- LiHg2TlTe4 (I-42m, no. 121): r2SCANh computed direct gap E_g,dir 0.847 eV
- GaBiV2O8 (P-1), on the lattice of InGaV2O8: DFT-r2SCAN computed direct gap E_g,dir 1.533 eV
- YGaI2Cl2 (P-1, no. 2): DFT-HSE06 computed direct gap E_g,dir 2.511 eV, reciprocal of the direction-averaged inverse hole effective mass 0.770 mₑ
- LiZrCoSi (F-43m, no. 216), keeping the LiZrIrSi lattice: HSEsol computed direct gap E_g,dir 2.278 eV, reciprocal of the direction-averaged inverse hole effective mass 1.054 mₑ, maximum local spin moment 0.000 μB